Calculated properties

| Formula | Space group | System | Theory | Remark | Result |
|---|---|---|---|---|---|
| missing O atom near the interface of a SiO$_2$ film on Si(001) | - | 0.1 Å into the Si from interface 1, total charge +1, reaction: Si-H-Si → Si-Si + H on a nearby anion | DFT-HSE06 | one path at one site in one model; more than one step, with one saddle converged; the products have a lower arrangement; not checked against measurements | reverse barrier 0.76 eV |
| reactant complex (RC) of the protolysis Ga(CH$_3$O)F$_2$(g) + CH$_3$OH(g) → Ga(CH$_3$O)$_2$F(g) + HF(g) | - | multiplicity: singlet | ωB97X-D3(BJ) | - | S$_{rel}$ (298 K, 1 bar, separated reactants as zero) -154.4 J/(mol K); Hirshfeld fragment charge (first reactant) -0.29 e |
| decomposition of Ir(C$_2$H$_4$)* to Ir* + C$_2$H$_4$* on Al/Ir-terminated IrAl(110) pre-dosed with 5.9 AlCl per nm² | - | surface cell area 1.02 nm² | RPBE//rev-vdW-DF2 | this method puts whole depositions too far uphill; an adsorbed state may be short-lived | energy change of the surface reaction, each species adsorbed on its own 0.69 eV |
| silicon-I | - | germanium substitutional complexed with lithium at an interstitial site, charge +1, C3v symmetry, atom: the defect's Li, with 1 Ge and 9 Si as neighbours | RPBE at r²SCAN's lattice | - | Einstein frequency along the stiffest axis (all other atoms fixed, 64-site supercell, single k-point) 402 cm⁻¹ |
| 4H-SiC | P63mc | Ga on Si's site next to interstitial H, 4H polytype, charge -1, spin 1/2, on the quasi-cubic site of Si, about Cs symmetry, nucleus: Si with 4 C at 1.89 to 1.91 Å and 1 H at 2.00 Å, 2.0 Å from the atom with the most spin | DFT-HSE06 | this charge is never the stable one; the isotropic part lacks core polarization | smallest-magnitude principal value of the ²⁹Si hyperfine tensor -33.1 MHz; ²⁹Si A-tensor principal component of second-largest magnitude -34.4 MHz; ²⁹Si HF tensor principal value A$_{ii}$ (largest in magnitude) -34.9 MHz |
| monoclinic ZrO2 | P21/c | interstitial N, net spin 1 μB at charge -2 and 0 μB at charge -3 | HISS | one charge is never the lowest (negative U); the carrier changes its orbital on the way; such barriers missed their lab check, and real ones can be far lower | classical electron capture barrier at charge -2 from the configuration coordinate diagram 0.15 eV; Marcus electron-capture barrier, q = -2 0.06 eV |
| amorphous 1:3:2 indium-gallium-zinc oxide | - | O atom (bonded to 2 Ga and 2 Zn; to 2 Ga and 1 Zn without the defect; 3.88 Å from the defect) at interstitial H (charge -1; as a hydroxyl; nearest metals Zn at 2.4 Å, Zn at 2.4 Å, Zn at 2.4 Å, Ga at 2.6 Å and In at 2.7 Å) | HSE06 on r²SCAN geometries | such values missed their lab check; a learned potential made the glass; metals trap two of the electrons, and in HSE06 such forms are almost never as stable as charge +1; includes a lasting rearrangement of the glass | ¹⁷O quadrupolar coupling constant C_Q -2.72 MHz |
| hexagonal germania | - | palladium atom occupying a germanium lattice site | DD-RSH-CAM | not converged with the cell's size; less sure for a partly filled d or f shell; the host's gap may be too wide | (3+/0) level relative to the valence band maximum 3.38 eV; (3+/0) level's depth below the conduction band minimum 5.00 eV |
| GaN:Zn,Sn (16.7 and 16.7 cat%, respectively), layered hexagonal structure with the layers fixed flat | - | no applied stress, one SQS realization with cell contents Ga$_{32}$Zn$_8$Sn$_8$N$_{48}$ | DFT-r2SCAN | not checked against measurements | total energy relative to the wurtzite structure 394.0 meV per formula unit |
| gaseous hydroxytrimethylsilane (SiMe3(OH)) | - | C atom (bonded to 3 H and Si; one of 3 alike), molecule in isolation | CCSD(T) with a fixed core hole on r²SCAN+rVV10 geometries | - | ΔE$_B$(C 1s) relative to C bound to 4 H in CH$_4$(g) -0.96 eV |
| reactant adduct in the vapor-phase ligand-exchange step MoH(O)$_2$Cl + AlH$_3$ → MoH$_2$(O)$_2$ + AlH$_2$Cl | - | multiplicity: singlet | PBE0-D3(BJ)//ωB97X-D3(BJ) | not checked against measurements | H − H(separated reactants) at 298 K -102.9 kJ mol⁻¹ |
| Ge on Ga's site with added H near the interface of Al2O3 on GaN(0001) | - | 3.5 Å into the GaN from interface 1, the Ga face, (0001), of GaN against Al2O3 | DFT-r2SCAN | one site in one model; shallow levels aren't counted; the passivant doesn't stay bonded at the defect; its depth differs with its charge | equilibrium charge state with E$_F$ = E$_{VBM}$ of GaN 2 e; most stable defect charge when the Fermi energy is at the bottom of the GaN conduction band 0.00 e |
| α-cristobalite SiO$_2$(101) slab with single (Q3) silanols at a coverage of 4.9 nm⁻² | - | C atom (in C2H5OSb; bonded to 3 H and C) of the adsorbed product of the step O-Sb(OEt)2* + H → O-Sb(OEt)* + EtOH (earlier: Sb(OEt)3 binds at O-H and loses OEt as EtOH), areal coverage of 0.61 per square nanometer | PBEsol ΔSCF on r²SCAN+rVV10 geometries | not checked against measurements; the product may have lower forms; less sure, as electrons probably drifted into a level that the hole pulls down | core-level C 1s binding-energy shift (relative to C bonded to 3 H and C in gaseous Sb(OEt)3) -0.45 eV |
| second intermediate in Ga–As bond cleavage of Ga(OH)$_2$(H$_2$O)-AsH$_2$ (GaAs cluster model) by HF in water | - | 6 further explicit waters, etchant at 1 mol/L, a path on which the metal first binds the new group; at this point: with the bond whole and a new group other than water on the metal | ωB97M-V/SMD//B3LYP-D4 | - | Wiberg bond order (WBO) of the gallium–arsenic bond to the leaving group 0.42; IAO charge on the central Ga atom 1.25 e; IAO atomic charge on the departing As atom 0.29 e; Wiberg bond index of the newly formed Ga–F bond 0.50 |
| NiSi(010) slab with one Hf atom substituted at the Ni site 5.0 Å below its Ni/Si-terminated surface | - | b < a < c setting | rev-vdW-DF2 | this method missed its lab check on pure metals | incorporation energy of Hf in place of Ni with respect to crystalline Hf and ferromagnetic crystalline Ni 2.16 eV |
| sphalerite zinc selenide | - | sodium hopping between interstitial positions, path: the lowest for long-range travel, charge +1 | DFT-r2SCAN | not checked against measurements | lowest principal value of the migration dipole tensor, P$_{saddle}$ − ⟨P$_{ground}$⟩ with the ground state averaged over its orientations (positive when it dilates the lattice) -2.0 eV; intermediate principal component of the activation elastic dipole, saddle point minus orientation-averaged ground state (positive if it expands the crystal) 4.9 eV; ΔP$_{max}$, largest principal elastic dipole of the transition state after subtracting the orientation-averaged ground-state dipole (positive for dilatation of the crystal) 4.9 eV |
| Ti$_{30}$Si$_{45}$C$_{25}$ as a non-crystalline solid | - | generated by melt quenching | DFT-PBEsol | some light atoms bonded to each other; not fully relaxed; a learned potential made the glass | typical C–C NN distance 2.29 Å; characteristic distance from C to its nearest Ti neighbour 2.11 Å; characteristic distance from C to its nearest Si neighbour 1.89 Å; typical Ti–Ti NN distance 2.92 Å; characteristic distance from Ti to its nearest Si neighbour 2.56 Å; typical Si–Si NN distance 2.42 Å |
| tungsten carbide | P$\bar{6}$m2 | WC-type phase, preloaded to 2 GPa in hydrostatic tension, then stretched along [2$\bar{1}$$\bar{1}$0], other stresses kept at their preload values, stress and strain measured from the preloaded state | DFT-r2SCAN | - | W-C bond length (most elongated bond of this type) under a tensile strain of 12.5% 2.293 Å; W-C bond length (most elongated bond of this type) under a tensile strain of 15% 2.312 Å; W-C bond length (most elongated bond of this type) under a tensile strain of 17.5% 2.333 Å; W-C bond length (most elongated bond of this type) under a tensile strain of 20% 2.354 Å; W-C bond length (most elongated bond of this type) under a tensile strain of 22.5% 2.375 Å; W-C bond length (most elongated bond of this type) under a tensile strain of 25% 2.392 Å |
| amorphous In-Ga-O with In:Ga = 1:2 | - | O atom (bonded to 1 In and 2 Ga at 1.83 to 2.12 Å) (the lower in coupling of 2 such), non-defective cell, melt-quench realization 8 | LAK on r²SCAN geometries | such values missed their lab check; a learned potential made the glass | ¹⁷O quadrupolar coupling constant C_Q 5.19 MHz |
| CH$_3$CH$_2$CHC/MoSi$_2$(110) (tetragonal phase, Mo/Si-terminated) | - | - | optB88-vdW//rev-vdW-DF2 | the same calculation in rev-vdW-DF2 missed its lab check | energy of formation from CH$_4$(g) and H$_2$(g) 2.52 eV |
| amorphous 1:4:1 indium-gallium-zinc oxide | - | O atom (neighbours Ga at 1.86 Å (which has 3 O), Ga at 1.89 Å (4 O), Ga at 1.93 Å (4 O); 3.22 Å from the defect) at an O vacancy with one H 3.0 Å away (charge 0; as a hydroxyl; the missing O was bonded to 1 In and 2 Ga; the metals nearest to the vacant site are Ga at 1.4 Å, In at 1.7 Å, Ga at 1.7 Å, Ga at 3.3 Å and Ga at 3.4 Å) | HSE06 on r²SCAN geometries | not checked against measurements; a learned potential made the glass; it may ionize in a larger cell | ¹⁷O isotropic hfcc -124 MHz; principal ¹⁷O hyperfine coupling constant of smallest magnitude -117 MHz; ¹⁷O hyperfine principal value (intermediate in magnitude) -117 MHz; ¹⁷O hyperfine principal value (largest in magnitude) -139 MHz |
| a shorted capacitor of polar (Pca21) Hf0.5Zr0.5O2 (001) between Mo(110) electrodes | - | 8 cation planes thick, ordered alloy, bcc Mo strained to fit the film, abrupt single-domain model, polarization counted from cubic fluorite, with W in place of the metal of the electrode's first plane at its top interface, polarized toward the top interface, at the interface that the polarization points away from | r²SCAN+rVV10 | not checked against measurements | areal density of contacts between zirconium in the film and molybdenum in the electrode 13.9 per nm²; min. contact length (film Zr to electrode Mo) 2.95 Å; average Zr–Mo contact length (Zr in the film, Mo in the electrode) 3.42 Å |
| exchange reaction BCl(CH$_2$CH$_3$)$_2$(g) + Zn(C$_2$H$_5$)$_2$(g) → B(CH$_2$CH$_3$)$_3$(g) + Zn(C$_2$H$_5$)Cl(g) | - | - | transition-state theory with Eckart tunneling on ωB97M-V//ωB97X-D3(BJ) | not checked against measurements; overstated, as the saddle lies below the reactants | log10 of the reaction efficiency k/k$_{coll}$ at 100 °C in the high-pressure limit -7.7; log10 of the reaction efficiency k/k$_{coll}$ at 200 °C in the high-pressure limit -7.5; log10 of the reaction efficiency k/k$_{coll}$ at 300 °C in the high-pressure limit -7.4; log10 of the reaction efficiency k/k$_{coll}$ at 400 °C in the high-pressure limit -7.3 |
| MoO$_2$Cl$_2$ on AlN(0001) terminated by a 3:1 mix of OH and H$_2$O on the top Al atoms | - | molecular adsorbate, areal density 1.00 nm⁻² | r²SCAN+rVV10 | the slab has an unscreened polarization field; the surface is metastable, as it has a lower form | min. d(Mo–O), adsorbate Mo to surface O 2.17 Å; closest H···O hydrogen-bonding contact, surface O-H as donor 1.75 Å; largest change in Mo-Cl bond length on adsorption 0.074 Å; largest change in Mo-O bond length on adsorption 0.038 Å |